First-principles data

Compound	Symmetry	System	Method	Remark	Result
trigonal In₂ZrCl₆	P3̄1m	at 6 GPa	DFT-HSE06	-	calculated smallest direct gap 1.807 eV
rhombohedral RhTeBr	R3m	-	rVV10	-	hole mass (harmonic mean over directions) 0.910 m_e
tetragonal MnBiO₄	I4₁/amd	spins 90° spiral	DFT-HSE06	-	largest spin moment on one atom 1.812 μB; energy relative to the parallel start 1.470 meV per Mn atom
rhombohedral In₄Al₃As₆Sb	R3m	-	DFT-r2SCAN	-	mean electron mass 0.06 m_e
tetragonal UGeS	I4/mmm	-	MACE-MPA-0 (machine-learned potential)	-	shear modulus (Hill average) 65.01 GPa; Young's modulus (Hill average) 156.5 GPa; elastic constant C11 175.1 GPa; elastic constant C12 81.70 GPa; elastic constant C13 36.90 GPa; elastic constant C33 145.5 GPa
monoclinic Ge₈H₁₉AlCl₂N₂	P2₁	-	r2SCAN+D3(BJ)	-	volume 15 Å³/atom
SnTe2	I4/mcm	-	DFT-PBEsol	-	energy of formation -0.1 eV/atom
rhombohedral Zr₄C₂SO	R3̄m	-	DFT-PBEsol	-	volume 14 Å³/atom
Ga2B3N4As	Imm2	-	SevenNet-l3i5 (machine-learned potential)	doubtful: it includes the strain energy of another functional's geometry	energy of formation -0.4 eV/atom
trigonal K₂AgF₃	P3̄m1	-	DFT-PBEsol	doubtful	hole mass (harmonic mean over directions) 8.273 m_e
tetragonal ScVIr₆	P4/mmm	+0.75% shear strain between [100] and [001]	DFT-r2SCAN	-	mean distance to the nearest neighbour 2.677 Å; shortest distance from Sc to its first shell of neighbours 2.747 Å; longest distance from Sc to its first shell of neighbours 2.797 Å
monoclinic chromium(II) bromide (CrBr₂)	C2/m	-	PBE0-1/3	-	net moment 0.0 μB/atom